Computed values

Within DFT (PBEsol), Cu2Ni2Mn (I4/mmm) is found to have a ρ of 9.10 g cm⁻³ and a total DOS at the Fermi energy of 1.03 per eV per atom.

Ta4N5 (I4/m) was studied in DFT (PBE), where its ρ equals 12.95 g cm⁻³, its energy relative to the most stable decomposition products equals 27 meV atom⁻¹, its cohesion energy equals 7.63 eV/atom and its total DOS at the Fermi energy equals 0.17 per eV per atom.

As measured, CoBe (Pm-3m) has a density of 6.307 g/cm³ (X-ray density). CoBe (Pm-3m) was studied in DFT (PBE), where its ρ equals 6.47 g cm⁻³, its energy relative to the most stable decomposition products equals -110 meV atom⁻¹, its cohesion energy equals 4.67 eV/atom and its total DOS at the Fermi energy equals 0.91 per eV per atom.

RbSbO2 (C2/c) was studied in r²SCAN+rVV10, where its ρ equals 4.92 g cm⁻³ and its cohesion energy equals 4.01 eV/atom.

Cs2Pt2Pb (Immm) was studied in DFT (PBE), where its ρ equals 8.32 g cm⁻³, its cohesion energy equals 3.18 eV/atom and its total DOS at the Fermi energy equals 0.57 per eV per atom.

Within BEEF-vdW, ZnZrF6 (zinc hexafluorozirconate) (R-3) is found to have a ρ of 3.55 g cm⁻³.

When GeS2 (orthorhombic, Fdd2) is measured, the density is 2.94 g/cm³ (single crystal). When GeS2 (phase not stated) is measured, the cohesive energy is 3.63 eV per atom (heats of formation). Within r²SCAN+rVV10, GeS2 (germanium disulfide) (P42/nmc) is found to have a ρ of 3.42 g cm⁻³, an energy relative to the most stable decomposition products of 26 meV atom⁻¹ and a cohesion energy of 3.78 eV/atom.

baddeleyite-type NbON (P21/c) was studied in r2SCAN meta-GGA, where its ρ equals 6.35 g cm⁻³, its energy relative to the most stable decomposition products equals -71 meV atom⁻¹ and its cohesion energy equals 6.68 eV/atom.